vdW-DF-cx gives Bi₃Sc₄Se (No. 65) (under an applied pressure of 1.5 GPa) a near-Fermi-level density of states (DOS, window half-width ≈ 0.2 eV) of 0.385 states/eV per atom.